Relaxed structures from a DFT study of Be on Al's site next to a vacancy of Al in AlN (P63mc)

They can include metastable forms, forms that only their symmetry keeps from distorting, and reference structures, such as a clean host or a free molecule. Many lattices were held, and may come from another functional. Learned potentials proposed many of the starting structures, and made any amorphous part.

A supercell with the defect (78 Al, 1 Be and 80 N atoms, charge -1, net moment 3 μB), relaxed in HSE06:
159
Lattice="-12.4285 0 0 6.2142 -5.3817 9.9579 -1.5536 13.4542 0" pbc="T T T"
Al -6.213 1.793 0.001
Al -3.106 1.794 0.002
Al -4.661 4.484 0.003
Al -6.216 7.177 0.002
Al -3.106 7.177 0.003
Al -10.875 9.865 0.004
Al -7.77 9.868 0.004
Al -1.551 9.867 0.005
Al -12.431 12.556 0
Al -9.319 12.557 0.002
N -10.872 -0.9 1.902
N -7.771 -0.897 1.905
N -4.663 -0.895 1.896
N -1.55 -0.896 1.895
N -9.326 1.791 1.886
N -6.219 1.797 1.905
N -3.104 1.798 1.906
N 0.007 1.792 1.888
N -10.874 4.484 1.875
N -7.769 4.491 1.887
N -4.661 4.484 1.903
N -1.551 4.491 1.889
N -9.315 7.174 1.875
N -6.216 7.172 1.904
N -3.106 7.172 1.904
N -0.006 7.174 1.875
N -10.875 9.858 1.906
N -7.773 9.863 1.906
N -4.66 9.865 1.889
N -1.548 9.861 1.906
Al -10.875 6.269 2.44
Al -10.875 0.897 2.486
Al -7.776 0.901 2.492
Al -4.661 0.897 2.484
Al -1.545 0.897 2.486
Al -9.334 3.594 2.479
Al -6.222 3.593 2.492
Al -3.099 3.593 2.492
Al 0.013 3.593 2.485
Al -7.775 6.28 2.494
Al -4.661 6.279 2.492
Al -1.547 6.28 2.495
Al -9.322 8.956 2.499
Al -6.211 8.971 2.481
Al -3.11 8.97 2.482
Al 0.001 8.956 2.499
Al -10.875 11.654 2.492
Al -7.766 11.661 2.483
Al -4.66 11.66 2.47
Al -1.555 11.659 2.483
N -9.183 3.506 4.335
N -0.132 3.51 4.338
N 1.553 6.486 4.297
N -9.322 -1.805 4.392
N -6.214 -1.798 4.388
N -3.108 -1.796 4.381
N 0.001 -1.801 4.389
N -7.771 0.886 4.394
N -4.662 0.901 4.388
N -1.551 0.886 4.391
N 1.554 0.881 4.388
N -6.211 3.595 4.392
N -3.111 3.596 4.392
N -7.769 6.287 4.396
N -4.661 6.284 4.394
N -1.553 6.287 4.397
N -9.318 8.961 4.399
N -6.213 8.969 4.387
N -3.109 8.969 4.388
N -0.003 8.96 4.399
Al -7.769 -0.906 4.977
Al -4.66 -0.897 4.969
Al -1.553 -0.904 4.972
Al 1.554 -0.907 4.979
Al -9.338 1.784 4.993
Al -6.221 1.798 4.973
Al -3.1 1.798 4.971
Al 0.015 1.787 4.989
Al -7.769 4.507 4.998
Al -4.66 4.491 4.982
Al -1.549 4.504 4.997
Al -6.216 7.178 4.985
Al -3.105 7.178 4.986
Al -7.769 9.861 4.981
Al -4.661 9.866 4.973
Al -1.552 9.86 4.983
Al 1.553 9.852 4.987
Al -9.31 7.164 5.056
Al -0.011 7.163 5.058
N -6.221 -3.594 6.88
N -3.106 -3.592 6.875
N 0.008 -3.593 6.883
N 3.106 -3.583 6.883
N -7.771 -0.895 6.877
N -4.661 -0.899 6.872
N -1.55 -0.898 6.874
N 1.554 -0.892 6.881
N -6.216 1.797 6.875
N -3.105 1.796 6.874
N 0.008 1.807 6.885
N 3.1 1.808 6.886
N -7.759 4.49 6.886
N -4.66 4.487 6.88
N -1.563 4.491 6.886
N -9.363 7.155 6.922
N -6.222 7.17 6.885
N -3.099 7.171 6.887
N 0.042 7.156 6.924
N 1.553 4.601 7.171
Al -6.219 -1.8 7.46
Al -3.105 -1.796 7.459
Al 0.005 -1.8 7.467
Al 3.105 -1.797 7.469
Al -7.773 0.903 7.461
Al -4.661 0.898 7.456
Al -1.548 0.901 7.459
Al 1.553 0.906 7.477
Al -6.213 3.594 7.467
Al -3.107 3.593 7.466
Al -0.007 3.615 7.468
Al 3.114 3.615 7.47
Al -7.809 6.285 7.482
Al -4.66 6.281 7.472
Al -1.513 6.284 7.482
Be 1.553 6.324 7.521
Al 0.017 8.938 7.475
Al 3.089 8.938 7.472
Al -6.22 8.965 7.464
Al -3.101 8.965 7.467
N -4.66 -4.486 9.363
N -1.553 -4.485 9.368
N 1.553 -4.476 9.379
N 4.66 -4.478 9.373
N -6.215 -1.794 9.359
N -3.106 -1.795 9.357
N 0 -1.793 9.368
N 3.106 -1.791 9.37
N -4.661 0.898 9.356
N -1.551 0.896 9.357
N 1.553 0.897 9.375
N 4.658 0.897 9.358
N -6.212 3.591 9.365
N -3.11 3.59 9.365
N -0.012 3.582 9.381
N 3.118 3.582 9.381
N -7.764 6.277 9.381
N -4.661 6.279 9.374
N -1.559 6.278 9.383
N 1.553 6.288 9.353
Al -4.661 -0.899 9.938
Al -6.219 1.796 9.942
Al -3.103 1.796 9.942
Al 1.553 4.511 9.918
Al 0.019 7.167 9.931
Al 3.088 7.167 9.93
Al -6.216 -3.591 9.951
Al -3.108 -3.59 9.95
Al -1.553 -0.895 9.95
Al 4.661 -0.895 9.952
